Calculated properties

We ran a mean-field microkinetic model on r²SCAN+rVV10//rev-vdW-DF2 (worse than guessing on published processes) on thermal ALD of Cu on Cu(111) from Cu(P(CH3)3)(acac), then B2H6 (doses: 10 Pa for 2 s then 100 Pa for 10 s, with 5 s purges, acac: acetylacetonate) (remark: this model missed its lab check; the model has no sink for the precursor's carbon, so any that stays limits growth; unlimited, CVD-like growth from an endless supply of gas, with solid B2O3 favoured) and found that its net Cu growth per cycle (100 °C) is 30000 atoms/nm².